Simulation summary

HISS run on interfacial N dangling bond backed by two Ga and one Al, with F added, in Si₃N₄ on the polar faces of Al₀.₂₅Ga₀.₇₅N, in the Al₀.₂₅Ga₀.₇₅N, 1.1 Å away from interface 2 with Si₃N₄, nitrogen face (0001̄) (remark: one site in one model; a lower structure may be missing; the passivant doesn't stay bonded at the defect; the defect moves or rebonds away from this site; the same calculation in HSE06 missed its lab check) finished: defect transition level (0/-1) above E_V of Al₀.₂₅Ga₀.₇₅N = 2.09 eV, defect transition level (-1/-2) above E_V of Al₀.₂₅Ga₀.₇₅N = 2.45 eV
HSE run on an O vacancy with added 2 H near the interface of Al2O3 on Al0.25Ga0.75N(0001), 0.8 Å into the amorphous Al2O3 from interface 1, the Ga face, (0001), of Al0.25Ga0.75N against Al2O3 (remark: one site in one model; the passivant doesn't stay bonded at the defect; includes a wider rearrangement of the stack; its depth differs with its charge; this method missed its lab check) finished: defect transition level (+4/+2) above E_V of Al₀.₂₅Ga₀.₇₅N = 1.73 eV
r²SCAN run on interstitial O near the interface of SiO2 on the polar faces of Al0.25Ga0.75N, 5.7 Å into the amorphous SiO2 from interface 2, the N face, (000-1), of Al0.25Ga0.75N against SiO2, bonded to 1 O + 1 Si at charge +1, bonded to 1 Ga + 1 Si at charge -2 (remark: one site in one model; includes a wider rearrangement of the stack; the defect moves or rebonds away from this site; not converged with the cell's size; its depth differs with its charge; the same calculation in HSE06 missed its lab check) finished: defect transition level (0/-2) above E_V of Al₀.₂₅Ga₀.₇₅N = 1.83 eV